First-principles data

| Compound | Space group | Theory | Result |
|---|---|---|---|
| ZrNiPtZn | F-43m | r²SCAN | formation energy -0.66 eV/atom |
| Mg4Pd3 | R-3 | r²SCAN | resistivity times mean free path along worst axis 12.3 ×10⁻¹⁶ Ω m² |
| La5Sb4Te | Immm | r2SCAN+rVV10 | colour CIELAB (L*) 67; colour CIELAB (a*) -1; colour CIELAB (b*) 0.00; colour CIELAB (C*) 1 |
| CuMgGeO4 | Imma | r²SCAN | magnetic moment 0.14 μB/atom |